Computed values

Compound	Symmetry	measured	Functional	Formation energy from the elements [eV atom⁻¹]
LiMo<sub>3</sub>AsS<sub>5</sub>	Cmc2<sub>1</sub>	-	r2SCAN	-0.9
V<sub>3</sub>AlC	Pm-3m	-	r2SCAN	-0.4
CsCu<sub>3</sub>O<sub>2</sub>	P-3m1	-	PBE	-0.7
melilite-type Sr<sub>2</sub>ZnGe<sub>2</sub>OS<sub>6</sub>	-	-	r²SCANh	-1.5
K<sub>2</sub>MnTiS<sub>4</sub>	C2	-	PBE	-1.2
Cs<sub>2</sub>CoF<sub>4</sub>	I4/mmm	-	r2SCAN	-2.6
Na2TeBr6	P-31m	-	r²SCAN+rVV10	-1.0
BaHf(BO3)2	R-3	-	r²SCANh	-3.2
Cu<sub>2</sub>ZnGa<sub>2</sub>S<sub>5</sub>	C2	-	r2SCAN	-0.8
TlVHBr<sub>2</sub>	Amm2	-	r²SCAN+U+rVV10	-0.7
U<sub>3</sub>CS<sub>2</sub>	P-3m1	-	r2SCAN	-1.3
Bi2O(SO4)2	C2	-	PBE	-1.3
CdSe	Fm-3m	CdSe (hexagonal, P63mc): formation enthalpy -144.8 kJ/mol (298 K)	PBEsol	-0.5
Cs<sub>2</sub>MnF<sub>5</sub>	P4/mmm	-	r²SCAN+U+rVV10	-3.0
KNiFeF<sub>6</sub>	P312	-	r²SCAN+U	-2.6
Li5PS	P63/mmc	-	r²SCAN+rVV10	-1.1